Crystal	Space group	Method	Density of electronic states g(E) within roughly 0.2 eV on either side of the Fermi level [states/eV per atom]	Fermi velocity averaged over the Fermi surface [10⁵ m/s]
vanadium metal	#229	r2SCAN+rVV10	1.647	4.232